Simulation summary

DFT (r2SCAN) run on InTi₄N₃ (P6₃/mmc) finished: formation enthalpy = -1.60 eV per atom
DFT (r2SCAN) run on YCoGe (Pnma) finished: formation enthalpy = -0.63 eV per atom